At the LDA level, rhombohedral Zr6AlN (space group No. 148) shows a volume of 18.9 Å³/atom.

According to PBEsol, trigonal ScInAlN3 (space group No. 164) has an elastic constant C13 of 97.56 GPa, an elastic constant C33 of 452.4 GPa, an elastic constant C44 of 127.4 GPa, a Poisson's ratio (Hill average) of 0.236, a longitudinal speed of sound in a polycrystal of 8.155 km/s and a transverse speed of sound in a polycrystal of 4.792 km/s.

At the SOGGA level, CsMgH2F (space group P4/mmm) shows a bulk modulus of 45 GPa.

According to PBEsol, monoclinic TiB3 (space group No. 12) has a computed band gap of 0.00 eV.